First-principles data

## Si2Te2I in P-1, sheet, 1 layer
r2SCAN+D3(BJ) results
formation energy per atom: -0.16 eV atom⁻¹

## scandium indium oxide (Sc3InO) in R-3m, P atom occupying an O lattice site, site fraction 1/7
PBEsol results
ΔE_sub: 4.18 eV

## tantalum niobium germanide (TaNb4Ge3) in I4/mcm
PET-OMAD-S (machine-learned potential) results
lowest ω_opt(Γ) (< 0 if imaginary): 84.32 cm⁻¹

## intermetallic IrCo11 in P-6m2, Rh atom occupying a Co lattice site (site 3 of 6), doped with 9.09% rhodium
TM results
electronic density of states near the Fermi level (within about 0.4 eV): 1.012 states/eV per atom
spin polarization ratio near the Fermi energy: -39.64 %
total spin moment per cell: 17.44 μB
maximum spin magnetic moment on a single atom: 1.789 μB

## intermetallic AuAl in P4/nmm, neutral Al-site vacancy, cell size N_atoms = 32
PBEsol results
electronic density of states near the Fermi level (within about 0.4 eV): 0.223 states/eV per atom

## intermetallic BaAg2Al2 in P4/nmm, neutral Ag-site vacancy (4-fold site), 30-atom simulation cell, with respect to the elemental phases
MACE-MPA-0 (machine-learned potential) results
formation energy E_f: 0.55 eV

## intermetallic Mg2CuAl in P4mm, Ca atom occupying a Mg lattice site (next to 1 Al, 4 Cu and 8 Mg), site fraction 1/16
HSE06 results
remark: doubtful: it includes the strain energy of another functional's geometry
ΔE_sub: 0.23 eV

## Sn3Ge7Si2 in Cm, As atom occupying a Ge lattice site (site 3 of 7), site fraction 1/21
r2SCAN results
ΔE_sub: 0.47 eV

## intermetallic Ba2Ca3Ag2 in C2/m
r2SCAN+SOC results
formation energy per atom: -0.16 eV atom⁻¹

## Ru2Al3 in I4/mmm, Mo substituting for Ru, 1 in 10
r2SCAN results
a: 3.094 Å
c-axis lattice parameter: 14.34 Å
average nearest-neighbor distance at the 14-coordinate dopant site: 2.830 Å
ΔV/V (per-atom volumes): 1.572 %

## lithium barium aluminum sulfide (LiBa2AlS4) in P2_1/m, (0 0 1) face, d_slab = 15.6 Å
HSE06 results
calculated smallest valence-to-conduction band gap at the same k-point: 3.506 eV

## La2Zn4SnGe3 in P-4m2, neutral La vacancy, 30-atom cell, from the pure elements
PET-OMat-S (machine-learned potential) results
formation energy E_f: 2.33 eV

## M-EuTaO4, Cl atom occupying an O lattice site (3-fold site), site fraction 1/16
PBEsol results
electronic density of states near the Fermi level (within about 0.4 eV): 1.194 states/eV per atom
spin polarization ratio near the Fermi energy: 100 %
total spin moment per cell: 25 μB
maximum spin magnetic moment on a single atom: 6.189 μB

## Cd2SnSiAs4 in I-4, Ta atom occupying a Sn lattice site, site fraction 1/4
PBEsol+SOC results
total spin moment per cell: 0.923 μB
maximum spin magnetic moment on a single atom: 0.500 μB
maximum absolute local orbital moment: 0.117 μB

## RuPt4Pd3 in I4/mmm, (100) surface, 7.7 Å film
r2SCAN results
surface energy per unit area: 2.11 J/m2

## thortveitite-type Y2Si2O7, Ti atom occupying a Si lattice site, site fraction 1/6
HSE06 results
ΔE_sub: -0.45 eV

## CdZn7S7Se in Pm, neutral S-site vacancy (site 4 of 7), 32-atom simulation cell, with respect to the elemental phases
MACE-MPA-0+D3(BJ) (machine-learned potential) results
formation energy E_f: 3.97 eV

## vanadium tin selenide (VSn2Se6) in R-3
PBEsol+DMFT results
remark: not the ground state
maximum dynamically screened moment of a d shell in the paramagnetic state: 0.652 μB
maximum instantaneous local moment of a d shell: 1.941 μB
quasiparticle mass enhancement 1/Z: 1.339

## intermetallic CaAuIn2 in Cmcm, Na atom occupying a Ca lattice site, site fraction 1/8
PBEsol results
electronic density of states near the Fermi level (within about 0.4 eV): 0.333 states/eV per atom

## Ag2SnSe3 in Cmc21
PET-OMat-S (machine-learned potential) results
lowest ω_opt(Γ) (< 0 if imaginary): 25.12 cm⁻¹

## magnesium cobalt silicide (Mg2Co2Si) in P4/mbm
LDA results
electronic density of states near the Fermi level (within about 0.4 eV): 0.596 states/eV per atom

## lutetium scandium iron carbide (LuScFe4C4) in F222
MACE-MPA-0 (machine-learned potential) results
formation energy per atom: -0.32 eV atom⁻¹

## intermetallic Ag3Cu7 in P4/mmm
PBEsol results
electronic density of states near the Fermi level (within about 0.2 eV): 0.315 states/eV per atom

## Y5GeTe4 in I4/m, (0 0 1) face, d_slab = 12.0 Å
HSE06 results
calculated bandgap: 0.00 eV

## intermetallic CoPd3 in P4/mmm, (1 1 0) face, d_slab = 3.8 Å
PBEsol results
work function: 5.12 eV

## intermetallic La5Cu4Zn in P4/mmm, (1 1 0) face, d_slab = 10.2 Å
MACE-MPA-0 (machine-learned potential) results
surface energy per unit area: 0.66 J/m2

## M'-LuTaO4, neutral O self-interstitial, 24-atom simulation cell, with respect to the elemental phases
r2SCAN results
formation energy E_f: 1.45 eV

## intermetallic ScPtPd2 in P4/mmm, neutral Pd-site vacancy, cell size N_atoms = 32
r2SCAN results
mean outward relaxation of the nearest neighbours around the defect: -0.037 Å
maximum atomic displacement in the host lattice: 0.074 Å

## Nb10Ga3Sn3 in P1, neutral Ga vacancy (next to 2 Ga and 8 Nb), 32-atom cell, from the pure elements
PET-MAD-S 1.6 (machine-learned potential) results
formation energy E_f: 3.35 eV

## intermetallic Ta3Nb3Mo2 in R-3m
SOGGA results
electronic density of states near the Fermi level (within about 0.4 eV): 1.085 states/eV per atom
E_mix (ref. Ta3Mo5 and Ta3Nb5, both Im-3m): 14.82 meV atom⁻¹

## lithium scandium nickel silicide (LiScNiSi) in F-43m, neutral Ni-site vacancy, 32-atom simulation cell, with respect to the elemental phases
HSE06 results
remark: doubtful: it includes the strain energy of another functional's geometry
formation energy E_f: 2.14 eV

## Sc3NO3 in P2_1/m
r2SCAN results
volume per atom: 11.5 Å³/atom